Computed values

Formula	Space group	Case	Functional	Remark	Result
gaseous BMe2(dmae)	-	name: (2-dimethylaminoethoxy)dimethylborane	binary-encounter-Bethe (BEB) theory on Hartree-Fock orbitals with an ωB97M-V threshold	not checked against measurements	total cross section for ionization by electron impact at 10 eV 0.218 Å²; total cross section for ionization by electron impact at 12 eV 0.565 Å²; total cross section for ionization by electron impact at 15 eV 2.06 Å²; total cross section for ionization by electron impact at 20 eV 6.42 Å²; total cross section for ionization by electron impact at 30 eV 13.5 Å²; total cross section for ionization by electron impact at 50 eV 19.7 Å²
CH3CH2OH(ads) → CH3CH2O(ads) + H(ads) on MeCp-covered Rh(111) (1.9 MeCp/nm²)	-	1.57 nm² of surface per periodic cell	optB88-vdW//rev-vdW-DF2	the same calculation in rev-vdW-DF2 missed its lab check on clean surfaces' barriers; any barrier to entering the layer is left out	TS energy vs. gas-phase reactant -0.10 eV
α-quartz SiO2	P3221	Sn on Si's site next to interstitial O, in its lowest form at each charge	DD-r2SCAN	not checked against measurements	defect relaxation volume for q = 0 26.0 Å3; strain derivative of the formation energy in charge state 0 under tensile biaxial strain in the (001) plane -78 meV/%; dE_f/dε for uniaxial stress ∥ [100] (ε > 0 in tension, q = 0, min. over orientations) -54 meV/%; strain sensitivity of the defect formation energy under [100] uniaxial tensile stress, signed maximum over orientations (q = 0) -18 meV/%
amorphous gallium zinc oxide with an atomic Ga:Zn ratio of 1:1	-	O atom (bonded to 4 Zn; 3.06 Å from the defect) at interstitial H (charge +1; as a hydroxyl; nearest metals Zn at 2.2 Å, Ga at 2.3 Å, Zn at 2.4 Å, Zn at 2.6 Å and Ga at 2.6 Å)	LAK on r2SCAN geometries	such values missed their lab check; a learned potential made the glass	C_Q(¹⁷O) 1.66 MHz
WSi2 (tungsten disilicide)	I4/mmm	C11b crystal, stretched in the [111] direction, cell otherwise free to relax	RPBE	past the first instability in r2SCAN	true stress at 12.5% elongation 33.9 GPa; true stress at 15% elongation 36.0 GPa; true stress at 17.5% elongation 36.9 GPa; true stress at 20% elongation 35.6 GPa
gas-phase reaction NiI2 + H2 → NiHI + HI	-	-	CCSD(T)//PBE0-D3(BJ)	not checked against measurements; the program warned about an electronic state; a large T1 diagnostic	reaction enthalpy ΔHr at T = 298 K 157.9 kJ/mol
W monomer on Cu(100) with a quarter of the first-layer atoms replaced by Ta	-	-	r2SCAN+rVV10	a lower site may have been missed; probably depends on the cell's size; the added element's arrangement is assumed	distance to the closest Ta atom at the transition state for the easiest surface hop 2.34 Å; vertical distance above the clean surface's outermost atom at the saddle of the minimum-barrier hop 1.26 Å; QTAIM (Bader) charge at the saddle point of the lowest-barrier hop 0.05 e; abs(ms) of the adatom from Hirshfeld partitioning, saddle point of the lowest-barrier hop 0.00 μ_B
hydroxylated α-Al2O3(0001), with 15.3 bridging OH per nm²	-	C atom (in C4H10AlO2; bonded to 3 H and O) of the adsorbed product of the step O-AlMe(OiPr)* + H2O2 → O-Al(OMe)(OiPr)* + H2O (earlier: AlMe2(OiPr) monomer binds at O-H and loses Me as CH4), coverage 0.73 per nm²	r2SCAN ΔSCF on r2SCAN+rVV10 geometries	not checked against measurements; the product may have lower forms	shift in C 1s binding energy from that of C bonded to 3 H and Al in dimethylaluminum isopropoxide (DMAI) vapor 0.66 eV; initial-state part of the C 1s shift (relative to C bonded to 3 H and Al in gaseous AlMe2(OiPr)) 1.06 eV; ΔEFS(C 1s) relative to C bonded to 3 H and Al in gaseous AlMe2(OiPr) -0.40 eV
Si(100)-(2×1) surface made up of H–Si–Si–NH2 dimers with all NH2 groups on one side of the row	-	band of the rock of CH3 bonded to N (mixed with the rock of CH3 bonded to C; the lower in wavenumber of 2 such; 6 modes per cell) at the reacting site after the step N-H* + Hf(NEtMe)4 → N-Hf(NEtMe)3* + HNEtMe, cell covering 1.2 square nanometres	r2SCAN+rVV10	the product may have lower forms	contribution of the assigned motion to the band 57 %
a-In–Ga–Zn–O with cation ratio In:Ga:Zn = 2:3:1	-	O atom (bonded to 1 In and 2 Ga; to 2 In and 1 Ga without the defect; 3.00 Å from the defect) at an O vacancy holding two H (charge 0; as two H on metals; the missing O was bonded to 1 In, 2 Ga and 1 Zn; nearest metals Ga at 2.0 Å, Ga at 2.2 Å, In at 2.3 Å, Zn at 2.8 Å and Ga at 3.4 Å)	r²SCAN	not checked against measurements; a learned potential made the glass; with the core hole its sign may differ	O 1s binding energy shift in the initial-state approximation, relative to the O mean in the pristine film -0.08 eV; initial-state ΔBE(O 1s) vs. the same atom without the defect 0.42 eV
O interstitial near the o-Hf0.5Zr0.5O2(100)/a-Al2O3 interface	-	host a-Al2O3, depth from interface 1: 4.1 Å, bonded neighbors: 3 Al at q = 0, 3 Al at q = -2	HSE06	one site in one model; the defect moves or rebonds away from this site; this method missed its lab check; includes rebonding	configuration-coordinate difference ΔQ between the 0 and -2 charge states 14.3 amu^½ Å
solid Al2Ni(acac)4(OiPr)4	-	molecular crystal, space group Ccce, 2 formula units per primitive cell	r2SCAN+rVV10//rev-vdW-DF2	the same calculation in rev-vdW-DF2 missed its lab check on differences between like compounds; melting and decomposition are ignored; a very soft mode may overstate the entropy and pressure	log10 of the vapor pressure in Pa at 25 °C -11.7; log10 of the vapor pressure in Pa at 200 °C 0.6; log10 of the vapor pressure in Pa at 250 °C 2.5; log10 of the vapor pressure in Pa at 300 °C 4.2; T_sub at a vapor pressure of 1 Torr 512 K